DFT results

| compound | symmetry | functional | mean Bader charge on titanium atoms [e] | mean Bader charge on silver atoms [e] | mean Bader charge on zinc atoms [e] |
|---|---|---|---|---|---|
| TiAgZn6 | Amm2 | DFT-r2SCAN | 1.22 | -0.30 | -0.15 |